DFT results

Calculations on neutral interstitial Ca (Ca_i) in Ca4RhAg3 (R-3m) (32-atom cell) with OFR2 yield a D(E) averaged from about 0.4 eV below to about 0.4 eV above E_F of 0.519 states/eV per atom.
With PBEsol+SOC, we obtain for Fe4MnSi7 (I4/mmm) (middle pair) a D(E) averaged from about 0.4 eV below to about 0.4 eV above E_F of 0.447 states/eV per atom, a net spin magnetic moment per cell of 7.954 Bohr magnetons, a maximum spin magnetic moment on a single atom of 3.129 Bohr magnetons and a maximum absolute site-resolved orbital moment m_orb of 0.014 Bohr magnetons.
With DFT (PBEsol), we obtain for Ga at the Ge position (Ga_Ge) (site 3 of 3) in ordered Ge0.75Si0.25 (Pmma) (1 in 24) a substitutional energy of 0.3 eV.
With PET-OMat-S (machine-learned potential), we obtain for MgHg2ZnSe4 (I-42m) a bulk modulus K of 45 GPa.
With r²SCAN+SOC, we obtain for Bi at the P position (Bi_P) in Ca5SbP2 (Fmmm) (1 in 8) (remark: doubtful: it includes the strain energy of another functional's geometry) a substitutional energy of 1.5 eV.
Calculations on a (0 0 1)-oriented surface of marrite (AgPbAsS3) (3.6 Å film) with TASK yield an ionization potential (IP) of 5.1 eV.
With DFT (r2SCAN), we obtain for Mn at the Ga position (Mn_Ga) in InGaZnO4 (R3m) (1 in 4) a net spin magnetic moment per cell of 4 Bohr magnetons and a maximum spin magnetic moment on a single atom of 3.399 Bohr magnetons.
With optB88-vdW, we obtain for Ta6W5Mo (Immm) a D(E) averaged from about 0.4 eV below to about 0.4 eV above E_F of 0.763 states/eV per atom.